Computed values

Within DFT (PBEsol), Ir2Au intermetallic (I4/mmm, #139) (at the lattice parameters of Ir2Pt) is found to have a phonon-limited resistivity at 300 K of 10.8 μΩ cm.
the barium strontium gold phosphide BaSrAu2P2 (Imm2, #44) was studied in PET-OMat-S (machine-learned potential), where its volume equals 25.1 Å³/atom.
Within DFT (PBEsol), Cd2Mg2Se3Te (Pm, #6) is found to have a volume of 28.6 Å³/atom.
CuNiZn2 intermetallic (P4/mmm, #123) was studied in DFT (r2SCAN) (remark: without LO-TO splitting), where its highest zone-center phonon frequency equals 247 cm-1.
PdNi intermetallic (Pm-3m, #221) was studied in DFT (r2SCAN), where its calculated band gap equals 0.00 eV.
Within M06-2X, BeHgS2 (Cm) is found to have a calculated smallest direct gap of 4.617 eV.
Within hybrid DFT (HSE06), InSbGeTe4 (R3m, #160) (biaxially strained by +2% in the (0001) plane, cell otherwise fixed) is found to have a calculated band gap of 0.58 eV.
BeMgSn2As4 (I-4) was studied in DFT (PBEsol) (remark: without LO-TO splitting), where its highest zone-center phonon frequency equals 496 cm-1.
AgRh4Ti5 intermetallic (P4/mmm, #123) was studied in PET-OMat-S (machine-learned potential), where its volume equals 15.5 Å³/atom.
Within HISS, In4GaAsSb4 (R3m) (at 4.5 GPa) (remark: doubtful) is found to have a calculated smallest direct gap of 0.472 eV.
Within LC-ωPBE, the strontium calcium hafnium nitride SrCaHf2N4 (P4mm, #99) (ε_biax = +0.8% in the (001) plane) is found to have a calculated band gap of 7.66 eV.
Within DFT (r2SCAN), Cu3Au-type InPt3 (uniaxial ε_[111] = +2.25%, ε⊥ = 0) (remark: without LO-TO splitting) is found to have a highest zone-center phonon frequency of 173 cm-1.
the tantalum carbide Ta4C (I41/amd, #141) was studied in PET-OMAD-S (machine-learned potential), where its bulk modulus equals 238 GPa.
Within GAM, BiCa4Te2Br (I4/mmm, #139) is found to have an elastic constant C33 of 42.31 GPa, an elastic constant C44 of 15.75 GPa, a Poisson's ratio (Hill average) of 0.235, a longitudinal speed of sound in a polycrystal of 3.486 km/s, a transverse speed of sound in a polycrystal of 2.052 km/s and an elastic Debye temperature of 208.0 K.
the molybdenum indium oxide MoInO4 (Cmmm, #65) was studied in DFT (r2SCAN), where its calculated band gap equals 0.67 eV.
BaSrAl4O8 (P-31m) was studied in DFT (PBEsol) (remark: without LO-TO splitting), where its highest zone-center phonon frequency equals 924 cm-1.
the lanthanum zirconium niobium germanide La2ZrNbGe2 (Immm, #71) was studied in PBEsol+DMFT, where its largest lasting moment of a d shell in the paramagnet equals 0.183 μB, its largest instantaneous moment of a d shell equals 1.761 μB and its mass enhancement of the quasiparticles equals 1.035.
Within DFT (LDA), the barium tin fluoride BaSnF6 (R-3m, #166) is found to have a volume of 14.1 Å³/atom.
NbRu3Co2 intermetallic (P-6m2, #187) was studied in AM05, where its density of states within about 0.2 eV of the Fermi level equals 1.184 states/eV per atom, its spin polarisation near the Fermi level equals 9.16 % and its largest spin moment on one atom equals 0.966 μB.
Within rev-vdW-DF2, Ca3SeC3 (P-6m2) is found to have a hole mass (harmonic mean over directions) of 0.576 m_e, a shear modulus (Hill average) of 30.92 GPa, a Young's modulus (Hill average) of 79.47 GPa, an elastic constant C11 of 113.7 GPa and an elastic constant C12 of 60.47 GPa.
the sodium lead selenide Na2PbSe2 (P-3m1, #164) was studied in PET-OMAD-S (machine-learned potential), where its shear modulus (Hill average) equals 16.85 GPa, its Young's modulus (Hill average) equals 43.15 GPa, its elastic constant C11 equals 56.54 GPa, its elastic constant C12 equals 22.51 GPa, its elastic constant C13 equals 24.33 GPa and its elastic constant C33 equals 42.02 GPa.
ScInCdAl intermetallic (Pmmm, #47) was studied in TM, where its volume equals 19.8 Å³/atom.
Within SCAN+rVV10, Co4FeRu3 intermetallic (Im-3m, #229) is found to have a density of states within about 0.2 eV of the Fermi level of 1.014 states/eV per atom, a spin polarisation near the Fermi level of -10.44 % and a largest spin moment on one atom of 3.221 μB.
AlBN2 (P3m1) (at 6 GPa) was studied in HSE06+BSE, where its refractive index at 589 nm with excitons equals 2.259.